First-principles data

Q: What does LDA give for PdPtNi2O4 (C2/m) (+1.2% biaxial strain in the (100) plane)?
A: The longest Pd–X distance (X = first-shell neighbor) is 1.964 Å and the ε$_{zz}$ (z normal to the (100) plane) is -0.752 %.

Q: What does PBEsol give for Pt$_{3}$Pd$_{3}$GeSi$_{2}$ (Amm2)?
A: The longest Pd–X distance (X = first-shell neighbor) is 2.838 Å.

Q: What does PBEsol give for PdNiSi$_{2}$ (Pmm2) (uniaxial [001] strain of -1.5%)?
A: The longest Pd–X distance (X = first-shell neighbor) is 2.823 Å and the mean transverse normal strain is 0.539 %.

Q: What does PBEsol give for PtPd$_{2}$NiSi$_{4}$ (Pm) (uniaxial [100] strain of -1%)?
A: The longest Pd–X distance (X = first-shell neighbor) is 2.847 Å and the mean transverse normal strain is 0.310 %.

Q: What does PBEsol give for PdPt$_{3}$SiGe$_{3}$ (Pm) ((010) biaxial strain, ε = +1.6%)?
A: The longest Pd–X distance (X = first-shell neighbor) is 3.051 Å and the ε$_{zz}$ (z normal to the (010) plane) is -1.949 %.

Task: estimate the PBEsol result for MnFe2Pd4Pt5 (Pmm2) (-1% uniaxial strain along [010]).
Answer: longest Pd–X distance (X = first-shell neighbor) 2.752 Å and mean transverse normal strain 0.384 %

Q: What does PBEsol give for Pt$_{2}$PdNiSi$_{4}$ (Pm) ((001) biaxial strain, ε = +0.75%)?
A: The longest Pd–X distance (X = first-shell neighbor) is 2.861 Å and the ε$_{zz}$ (z normal to the (001) plane) is -0.752 %.

Task: estimate the PBEsol result for NiPd$_{3}$Ge$_{4}$ (Pm) ((001) biaxial strain, ε = -1.2%).
Answer: longest Pd–X distance (X = first-shell neighbor) 2.933 Å and ε$_{zz}$ (z normal to the (001) plane) 1.432 %

Q: What does PBEsol give for MnPd$_{2}$ (Pnma) (uniaxial [001] strain of +1%)?
A: The longest Pd–X distance (X = first-shell neighbor) is 2.778 Å and the mean transverse normal strain is -0.309 %.

Q: What does PBEsol give for MnP-type PdGe (Pnma) (-1% biaxial strain in the (010) plane)?
A: The longest Pd–X distance (X = first-shell neighbor) is 2.940 Å and the ε$_{zz}$ (z normal to the (010) plane) is 1.480 %.

Task: estimate the LDA result for IrPdGeSi (Pm) ((100) biaxial strain, ε = -2.4%).
Answer: longest Pd–X distance (X = first-shell neighbor) 2.982 Å and ε$_{zz}$ (z normal to the (100) plane) 2.229 %

Q: What does PBEsol give for PdNiGe$_{2}$ (P2$_{1}$/m) (uniaxial [010] strain of -2.25%)?
A: The longest Pd–X distance (X = first-shell neighbor) is 2.903 Å and the mean transverse normal strain is 0.970 %.

Task: estimate the PBE result for FePtPdNi (Pmmm).
Answer: longest Pd–X distance (X = first-shell neighbor) 2.726 Å

Q: What does r2SCAN give for PdPtSn$_{8}$ (C222) (uniaxial [100] strain of -1.5%)?
A: The longest Pd–X distance (X = first-shell neighbor) is 2.821 Å and the mean transverse normal strain is 0.514 %.

Q: What does PBE+D3(BJ) give for TiPd$_{4}$AlI$_{2}$ (Imm2)?
A: The longest Pd–X distance (X = first-shell neighbor) is 2.885 Å.

Q: What does PBE give for PdAu3 (C2/m) (+1.6% biaxial strain in the (100) plane)?
A: The longest Pd–X distance (X = first-shell neighbor) is 3.013 Å and the ε$_{zz}$ (z normal to the (100) plane) is -1.816 %.